When thermal ALD of Cu on Cu(111) from Cu(hfac)2, then O3, then H2 (doses: 10 Pa for 2 s then 100 Pa for 10 s then 100 Pa for 10 s, with 5 s purges, hfac: hexafluoroacetylacetonate) is calculated with a mean-field microkinetic model on r2SCAN+rVV10//rev-vdW-DF2 (worse than guessing on published processes) (remark: this model missed its lab check; the precursor already loosens a ligand as it lands; the model has no sink for the precursor's carbon, so any that stays limits growth; saturation is unsure, as dense layers rebuild the surface; self-limited growth; the cycles swing, perhaps falsely, and their mean is taken), the net Cu growth per cycle (200 °C) is 0.30 atoms/nm².